DFT-HSE06 run on monoclinic HfO2 (space group P21/c), Lu on Hf's site next to Lu on Hf's site, net spin 1 μB at charge -1 and 0 μB at charge -2, in a metastable form at charge -2 (remark: one charge is never the lowest (negative U); the pair isn't bound at some charges; from an extrapolated curve; such values missed their lab check) finished: ΔE_rel at q = -1, initial geometry q = -2 = 0.94 eV, Huang–Rhys factor in charge state -1, starting from the geometry of charge state -2 = 30
r2SCAN+rVV10 run on MoSe2 (space group P63/mmc), cleavage on the (0001) plane, 2H polytype, cut between atomic planes 3.24 Å apart, with Se outermost on both sides (remark: on a k-mesh that may miss the band edges) finished: theoretical bandgap at a rigid opening displacement of 1.05 Å = 1.07 eV, theoretical bandgap at a rigid opening displacement of 1.4 Å = 1.08 eV, theoretical bandgap at a rigid opening displacement of 1.9 Å = 1.08 eV, theoretical bandgap at a rigid opening displacement of 2.6 Å = 1.09 eV, theoretical bandgap at a rigid opening displacement of 3.6 Å = 1.10 eV
DFT-HSE06 run on ZB GaAs, Be–Si complex (Be_Ga–Si_Ga), ground-state structure at each charge state q finished: ΔE^f (q = 0, hydrostatic, ΔV/V0 = -1.5%) = -117 meV, ΔE^f (q = 0, hydrostatic, ΔV/V0 = +1.5%) = 111 meV, change in defect formation energy at -2% biaxial strain in the (001) plane, most favorable orientation, charge state 0 = -184 meV, change in defect formation energy at +2% biaxial strain in the (001) plane, most favorable orientation, charge state 0 = 168 meV, formation enthalpy change of the defect in charge state 0 with uniaxial loading along [110] to -1% strain, preferred orientation = -44 meV, formation enthalpy change of the defect in charge state 0 with uniaxial loading along [110] to +1% strain, preferred orientation = 42 meV
HSE06 on r2SCAN geometries run on In-Ga-Zn oxide (amorphous, 1:3:2 metal atomic ratio), O atom (bonded to 2 Ga and 1 Zn; 3.43 Å from the defect) at an O vacancy (charge +2; the missing O was bonded to 1 In, 1 Ga and 2 Zn; nearest metals Ga at 1.9 Å, Zn at 2.3 Å, Zn at 2.3 Å, In at 2.8 Å and Zn at 3.4 Å) (remark: such values missed their lab check; a learned potential made the glass) finished: electric quadrupole coupling constant C_Q of the O-17 nucleus = 4.25 MHz
rev-vdW-DF2 run on solid Os3(CO)10ClH, molecular crystal, space group P-1, 2 formula units per primitive cell finished: mass density = 3.570 g/cm³, lowest zone-center optical phonon frequency = 15 1/cm
TASK on r2SCAN geometries run on ZnSe (F-43m) with Na on 1.56% of the Zn sites (3.4×10²⁰ cm⁻³), periodic array of neutral dopants, at the undoped r2SCAN lattice, no spin-orbit coupling (remark: the same calculation in HSE06 missed its lab check) finished: Moss–Burstein shift from rigid-band doping of the pure host to the same hole concentration = 0.172 eV, hole optical mass from rigid-band filling of the pure host to the same carrier concentration = 0.680 m₀, unscreened Drude plasma frequency of the pure host with equivalent rigid-band hole doping = 0.834 eV
DFT-r2SCAN run on V_O with NH added, near the amorphous HfO2/amorphous InGaZn4O7 interface, in the amorphous HfO2, 0.2 Å away from interface 1 (remark: one site in one model; the glass itself may hold the carrier; the passivant doesn't stay bonded at the defect; the defect moves or rebonds away from this site; includes a wider rearrangement of the stack; its depth differs with its charge; the same calculation in HSE06 missed its lab check) finished: Fermi level above the amorphous InGaZn4O7 VBM at which charge states +4 and +3 have equal formation energy = 0.55 eV
RPBE//rev-vdW-DF2 run on reaction SiH2Cl2* → SiHCl2* + H* on Ru/Si-terminated CsCl-type RuSi(110) precovered with 7.2 Cl per nm², surface cell area 0.97 nm² (remark: the layer rearranges into a higher form than its reference, and a lower one may exist; the surface itself rearranges; the reactant is unbound in this method, so this means little) finished: barrier height from the adsorbed reactant to the transition state = 0.20 eV
DD-PBE0 on HSE06 geometries run on monoclinic ZrO2 (space group P2_1/c, monoclinic), Sc–Ta complex (Sc_Zr–Ta_Zr), charge -1, spin 1/2, about C1 symmetry, nucleus: Zr with 7 O at 2.05 to 2.28 Å, 3.45 Å from the atom with the most spin (remark: hardly checked against measurements for such a metal; the isotropic part is numerically unsure by about 3 MHz; the isotropic part lacks core polarization) finished: ⁹¹Zr Fermi contact term A_iso = -12.2 MHz
harmonic transition-state theory on RPBE//rev-vdW-DF2 run on Cl loss from SiHCl3* to give SiHCl2* and Cl* on the Si-terminated (112) facet of tetragonal-phase WSi2 already carrying 14.5 F adatoms per nm², surface cell area 1.24 nm² (remark: the surface itself rearranges; the layer rearranges into a lower form than its reference; the layer has a lower arrangement that the search missed; counts from the reactant's rearranged layer; the top may be too high, as its layer is in a higher form than the reactant's; may include a further rebuilding of the surface; only an estimate, as no saddle converged; the reactant is unbound in this method, so this means little) finished: decadic logarithm of the forward rate coefficient in s⁻¹ at 200 °C = -15.3, decadic logarithm of the forward rate coefficient in s⁻¹ at 300 °C = -10.5, decadic logarithm of the forward rate coefficient in s⁻¹ at 400 °C = -7.1
PBEsol ΔSCF on r2SCAN+rVV10 geometries run on bare anatase TiO2(101), Br atom (bonded to H, and to Ti of the surface) of intact adsorbed HBr, coverage 0.86 per nm² (remark: not checked against measurements; at best metastable, as a reacted form is lower) finished: EB(Br 3d5/2) − EB(Br 3d5/2, Br bonded to H in HBr gas) = -0.68 eV
DFT-HSE06 run on substitutional Ge at the Ga dangling-bond site (three N neighbours) near the interface between Si3N4 and the polar faces of GaN, 0.6 Å into the GaN from its (0001) gallium-face interface with Si3N4 (interface 1) (remark: one site in one model) finished: net spin moment, q = +1 = 1 μ_B, d(Ge–N), shortest bond of the Ge atom, q = +1 = 1.882 Å, intrinsic atomic orbital (IAO) partial charge of Ge in charge state +1 = 0.95 e, largest Hirshfeld-projected spin on any one atom, an Ge atom, charge state +1 = 0.50 μ_B
HSE06 on r2SCAN+rVV10 geometries run on monoclinic (P21/c) HfO2 with Ca on 6.25% of the cation sites and W on 6.25% of the cation sites, stress-free, one quasi-random Hf28Ca2W2O64 cell (remark: not checked against measurements) finished: energy relative to the polar orthorhombic Pca2_1 phase = -55.8 meV per formula unit
r2SCAN+rVV10 run on CoAl(001)/KNbO3(001)/CoAl(001) capacitor (P4mm film, Co-terminated electrodes) under short-circuit boundary conditions, 16 cation planes thick, ending in NbO2 below and KO above, CsCl-type CoAl strained to fit the film, abrupt single-domain model, polarized toward the top interface, reached by spontaneous reversal from the opposite polarity (remark: not checked against measurements; sensitive to the k-mesh; carriers spilled into the film in r2SCAN+rVV10, so barriers and fields reflect a pinned band edge, not the interface) finished: through-thickness electric field in the film (positive along P, negative against it) = -1.9 MV/cm
optB86b-vdW on r2SCAN geometries run on Ni3 Si1 (space group Pm-3m, cubic), W diffusion via vacancies, Ni-site species + V_Ni pair, chemical-potential range cut off by elemental precipitation or spontaneous vacancies, stability against other compounds not imposed (remark: the same calculation in r2SCAN missed its lab check; an upper bound; diffusion in real samples may be far faster) finished: Ea for diffusion, equilibrium cv, Ni-rich = 2.23 eV, Ea for diffusion, equilibrium cv, Si-rich = 1.63 eV
RPBE on r2SCAN geometries run on Al1 Sc1 (space group Pm-3m, cubic), Mg diffusion via vacancies, substituting for Al, as a complex with a vacant Al site (remark: not checked against measurements; the whole cell distorts, so it may depend on the cell's size; an upper bound; activation energies built on it missed their lab check) finished: migration barrier in all three dimensions = 2.55 eV, highest transition-state energy among the impurity hops, referenced to the ground-state impurity–vacancy complex = 2.18 eV